Simulation summary

Compound  Symmetry  Theory  Result
Cs3NaBe2Cl8  P-3m1  r²SCAN+rVV10  principal EFG component V_zz at the Na site -0.07 ×10²¹ V/m²; Na-site field-gradient asymmetry parameter 0.00; magnitude of the Na quadrupole coupling constant 0.176 MHz; maximum sodium nuclear quadrupole resonance (NQR) frequency 0.088 MHz; principal EFG component V_zz at the Be site -0.23 ×10²¹ V/m²; Be-site field-gradient asymmetry parameter 0.00
AgBi3O4Cl2  Amm2  r2SCAN meta-GGA  principal EFG component V_zz at the Ag site 2.95 ×10²¹ V/m²; Ag-site field-gradient asymmetry parameter 0.25; principal EFG component V_zz at the O site -5.54 ×10²¹ V/m²; O-site field-gradient asymmetry parameter 0.24; magnitude of the O quadrupole coupling constant 3.43 MHz; maximum oxygen nuclear quadrupole resonance (NQR) frequency 1.02 MHz
ScMg3Pd2  Pmc21  r2SCAN meta-GGA  principal EFG component V_zz at the Sc site 1.36 ×10²¹ V/m²; Sc-site field-gradient asymmetry parameter 0.94; magnitude of the Sc quadrupole coupling constant 7.26 MHz; maximum scandium nuclear quadrupole resonance (NQR) frequency 1.41 MHz
Sr2Au3Al4Si  P-4m2  r2SCAN meta-GGA  principal EFG component V_zz at the Sr site 2.77 ×10²¹ V/m²; Sr-site field-gradient asymmetry parameter 0.78; magnitude of the Sr quadrupole coupling constant 20.4 MHz; maximum strontium nuclear quadrupole resonance (NQR) frequency 3.23 MHz; principal EFG component V_zz at the Si site -4.29 ×10²¹ V/m²; Si-site field-gradient asymmetry parameter 0.00
PbV4Se8  C2/m  r2SCAN meta-GGA  principal EFG component V_zz at the Pb site -12.4 ×10²¹ V/m²; Pb-site field-gradient asymmetry parameter 0.63
CuTe2Br  P21/c  r²SCAN+rVV10  principal EFG component V_zz at the Cu site 2.03 ×10²¹ V/m²; Cu-site field-gradient asymmetry parameter 0.37; magnitude of the Cu quadrupole coupling constant 10.8 MHz; maximum copper nuclear quadrupole resonance (NQR) frequency 5.51 MHz; principal EFG component V_zz at the Br site 11.4 ×10²¹ V/m²; Br-site field-gradient asymmetry parameter 1
SrAcB12  Fm-3m  r2SCAN meta-GGA  principal EFG component V_zz at the Sr site 0.00 ×10²¹ V/m²; principal EFG component V_zz at the Ac site 0.00 ×10²¹ V/m²; principal EFG component V_zz at the B site -1.00 ×10²¹ V/m²; B-site field-gradient asymmetry parameter 0.10; magnitude of the B quadrupole coupling constant 0.986 MHz; maximum boron nuclear quadrupole resonance (NQR) frequency 0.494 MHz
Cs2ThBrCl5  I4mm  r²SCAN+rVV10  principal EFG component V_zz at the Cs site -1.17 ×10²¹ V/m²; Cs-site field-gradient asymmetry parameter 0.09; magnitude of the Cs quadrupole coupling constant 0.097 MHz; maximum cesium nuclear quadrupole resonance (NQR) frequency 0.021 MHz; principal EFG component V_zz at the Th site 5.82 ×10²¹ V/m²; Th-site field-gradient asymmetry parameter 0.00
LaMn4O(BO3)3  Cm  r²SCAN+U  principal EFG component V_zz at the La site 17.8 ×10²¹ V/m²; La-site field-gradient asymmetry parameter 0.70; magnitude of the La quadrupole coupling constant 88.7 MHz; maximum lanthanum nuclear quadrupole resonance (NQR) frequency 18.0 MHz
Ca3Pd2Zn7  R-3m  r2SCAN meta-GGA  principal EFG component V_zz at the Pd site -1.42 ×10²¹ V/m²; Pd-site field-gradient asymmetry parameter 0.00; magnitude of the Pd quadrupole coupling constant 22.7 MHz; maximum palladium nuclear quadrupole resonance (NQR) frequency 6.81 MHz
Zr3FeB7  Cmcm  r2SCAN meta-GGA  principal EFG component V_zz at the Fe site -1.12 ×10²¹ V/m²; Fe-site field-gradient asymmetry parameter 0.65
Y2ZrIn  P4/mmm  r2SCAN meta-GGA  principal EFG component V_zz at the Y site -2.19 ×10²¹ V/m²; Y-site field-gradient asymmetry parameter 0.00; principal EFG component V_zz at the Zr site 4.63 ×10²¹ V/m²; Zr-site field-gradient asymmetry parameter 0.00; magnitude of the Zr quadrupole coupling constant 19.7 MHz; maximum zirconium nuclear quadrupole resonance (NQR) frequency 5.91 MHz
Sr2VF7  P2_1/c  r²SCAN+U  principal EFG component V_zz at the V site -4.43 ×10²¹ V/m²; V-site field-gradient asymmetry parameter 0.78; magnitude of the V quadrupole coupling constant 5.56 MHz; maximum vanadium nuclear quadrupole resonance (NQR) frequency 1.12 MHz
CaMgB6O8(OH)6·3H2O  P2/c  r2SCAN meta-GGA  principal EFG component V_zz at the Ca site -1.86 ×10²¹ V/m²; Ca-site field-gradient asymmetry parameter 0.17; magnitude of the Ca quadrupole coupling constant 1.83 MHz; maximum calcium nuclear quadrupole resonance (NQR) frequency 0.392 MHz; principal EFG component V_zz at the Mg site 2.13 ×10²¹ V/m²; Mg-site field-gradient asymmetry parameter 0.46
Ce5Al  P6/mmm  r2SCAN meta-GGA  principal EFG component V_zz at the Al site 0.02 ×10²¹ V/m²
Ti2IrPd  P4/mmm  r2SCAN meta-GGA  principal EFG component V_zz at the Ti site 0.16 ×10²¹ V/m²; Ti-site field-gradient asymmetry parameter 0.00; magnitude of the Ti quadrupole coupling constant 0.939 MHz; maximum titanium nuclear quadrupole resonance (NQR) frequency 0.201 MHz; principal EFG component V_zz at the Pd site 1.67 ×10²¹ V/m²; Pd-site field-gradient asymmetry parameter 0.00